the TiSi2-type Ge2Ti(001) surface (11.0 Å slab) was studied in DFT-PBEsol, where its work function φ equals 4.02 eV. A neutral Ge-on-Sn antisite (next to 6 Te) in GeSeSn2Te2 (P3m1, trigonal) (24 atoms/cell) was studied in DFT-r2SCAN, where its average outward relaxation of the first-neighbor shell around the defect equals -0.065 Å and its maximum host-atom displacement equals 0.091 Å. A (100) film of Mg4ZnO5 (about 13 Å thick ({211} on the underlying cubic axes)) was studied in DFT-PBEsol, where its electron affinity equals 4.12 eV. Within SCAN, the chalcopyrite As2SnZn(110) surface (4.1 Å slab) (remark: doubtful: it includes the strain energy of another functional's geometry) is found to have a surface formation energy of 0.56 J/m^2.